Simulation summary

crystal & symmetry & case & functional & result \\
\hline
Ga4SbAs2P & P-42m & - & PET-OMat-S (machine-learned potential) & average volume per atom 24.5 Å3/atom \\
Li4NbO4 & I4/m & under 4 GPa pressure & DFT (PBEsol) & density of states within about 0.2 eV of the Fermi energy 0.029 states/eV per atom \\